DFT results

compound  system  theory  remark  result
non-crystalline HfO2 with 6.7 surface OH groups per square nanometer  reaction O-H* + HfCp(NMe2)3 → O-Hf(C5H5)(NMe2)2* + HNMe2 (HfCp(NMe2)3 = (cyclopentadienyl)tris(dimethylamido)hafnium) at a full inhibitor layer of octylphosphonic acid (bound by OctPO3H2 + OH* → PC8H17O3* + H* + H2O; 5.0 per nm²), less one molecule per cell,, lateral cell area 1.19 nm², under 10 Pa of gas  transition-state theory on rev-vdW-DF2//r²SCAN+rVV10  not checked against measurements; from a constrained structure, not a true saddle; one patch of a glass that a learned potential made; the final products' energy is unknown; the reference layer relaxed to a lower form; with estimated vibrations  log10(net TOF / s⁻¹) at 150 °C, without competing reactions -93.9; log10(net TOF / s⁻¹) at 250 °C, without competing reactions -77.3; log10(net TOF / s⁻¹) at 350 °C, without competing reactions -66.0
bare TiN(100)  reaction Ru(tmm)(CO)3 → Ru(tmm)(CO)2* + CO* (Ru(tmm)(CO)3 = tricarbonyl(trimethylenemethane)ruthenium) at a full inhibitor layer of pinacolborane (bound by HBpin → HBpin*; 2.2 per nm²), less one molecule per cell,, 1.78 nm² cell, gas at 10 Pa  transition-state theory on rev-vdW-DF2//r²SCAN+rVV10  not checked against measurements; an unconfirmed saddle; its electronic state is in doubt; the inhibitors move aside, over an unknown barrier; the product can fall back, so it assumes a further step that takes 1 s; with estimated vibrations  log10(net TOF / s⁻¹) at 150 °C, without competing reactions 1.0; log10(net TOF / s⁻¹) at 250 °C, without competing reactions -1.8; log10(net TOF / s⁻¹) at 350 °C, without competing reactions -3.7
methylated amorphous SiO2 (a model of SiOCH), with 2.8 Si-CH3 and 1.4 OH per nm²  reaction C4H7O2* + H2 → nPrCOOH + H* at a full inhibitor layer of butanoic acid (bound by nPrCOOH + OH* → C4H7O2* + H2O; 0.7 per nm²), 1.45 nm² cell, gas at 10 Pa  transition-state theory on ωB97M-V//r²SCAN+rVV10  r2SCAN+rVV10 missed its lab check on layers' densities and losses; one patch of a glass that a learned potential made; the slab may have a lower form  log10(net TOF / s⁻¹) at 150 °C, without competing reactions -17.5; log10(net TOF / s⁻¹) at 250 °C, without competing reactions -13.8; log10(net TOF / s⁻¹) at 350 °C, without competing reactions -11.2; log10(net TOF / s⁻¹) at 450 °C, without competing reactions -9.3
pristine W(110)  reaction HfCl4 → HfCl3* + Cl* at a full inhibitor layer of (3-aminopropyl)triethoxysilane (bound by APTES → SiC7H18NO2* + C2H5O*; 1.3 per nm²), lateral cell area 1.48 nm², under 10 Pa of gas  transition-state theory on rev-vdW-DF2//r²SCAN+rVV10  not checked against measurements; from a constrained structure, not a true saddle; the inhibitors move aside, over an unknown barrier; the product can fall back, so it assumes a further step that takes 1 s; the reference layer relaxed to a lower form; the top may be a constrained point on the way into the layer; with estimated vibrations  log10(net TOF / s⁻¹) at 150 °C, without competing reactions -4.1; log10(net TOF / s⁻¹) at 250 °C, without competing reactions -3.6; log10(net TOF / s⁻¹) at 350 °C, without competing reactions -4.6
pristine Cu(110)  reaction MoO2Cl2 → MoO2Cl* + Cl* at a full inhibitor layer of (dimethylamino)trimethylsilane (bound by SiMe3(NMe2) → SiC5H14N* + ½ H2; 1.9 per nm²), lateral cell area 1.08 nm², under 10 Pa of gas  transition-state theory on r²SCAN+rVV10  not checked against measurements; from a constrained structure, not a true saddle; the product can fall back, so it assumes a further step that takes 1 s; the top may be a constrained point on the way into the layer; with estimated vibrations  log10(net TOF / s⁻¹) at 250 °C, without competing reactions 2.6; log10(net TOF / s⁻¹) at 400 °C, without competing reactions 1.9; log10(net TOF / s⁻¹) at 550 °C, without competing reactions -0.7
Ru(0001), with a quarter layer of O in hcp hollows (2×2)  reaction HfCl4 → HfCl3* + Cl* at a full inhibitor layer of (dimethylamino)trimethylsilane (bound by SiMe3(NMe2) → SiC3H9* + C2H6N*; 1.1 per nm²), 1.76 nm² cell, gas at 10 Pa  transition-state theory on optB88-vdW//r²SCAN+rVV10  not checked against measurements; the product can fall back, so it assumes a further step that takes 1 s; with estimated vibrations  log10(net TOF / s⁻¹) at 150 °C, without competing reactions -3.4; log10(net TOF / s⁻¹) at 250 °C, without competing reactions -2.7; log10(net TOF / s⁻¹) at 350 °C, without competing reactions -2.2